Calculated properties

Compound  System  Method  Remark  Infrared intensity (per cell, field normal to the surface) [km/mol]
α-cristobalite SiO$_2$(101) with a single-silanol density of 4.9 nm⁻²  band of the torsion of NH2 bonded to Hf (mixed with the bend of OH bonded to Hf and Si; one mode per cell) at the reacting site after the step O-HfBr3* + NH3 → O-HfBr2(NH2)* + HBr (earlier: HfBr4 binds at O-H and loses Br as HBr), 1.6 nm² supercell  DFT (PBEsol)  not checked against measurements; another conformer than in r2SCAN+rVV10; the product may have lower forms; less sure, as it couples to atoms that were held  5.3